Formula & Theory & Result \\
\hline
AgGaS$_{2}$(101) [I$\bar{4}$2d] grown on AuBr(001) [P4$_{2}$/ncm] & r2SCAN+rVV10 & separation work 0.22 J/m2; shortest interatomic distance across the interface 3.03 angstrom; interface dipole potential step ΔV 0.31 eV \\
MoS$_{2}$(0001) [R3m] grown on SrSi$_{6}$N$_{8}$(010) [Imm2] & r2SCAN+rVV10 & separation work 0.30 J/m2; shortest interatomic distance across the interface 3.10 angstrom; interface dipole potential step ΔV 0.07 eV \\
Ti(0001) [P6$_{3}$/mmc] grown on HfTe$_{5}$(010) [Cmcm] & r2SCAN+rVV10 & separation work 2.60 J/m2; shortest interatomic distance across the interface 2.59 angstrom; contact potential difference 0.06 eV \\
MgAs$_{4}$(100) [P4$_{1}$2$_{1}$2] grown on BaTiO$_{3}$(110) [P4mm] & r2SCAN+rVV10 & separation work 0.78 J/m2; shortest interatomic distance across the interface 1.86 angstrom; interface dipole potential step ΔV 0.86 eV \\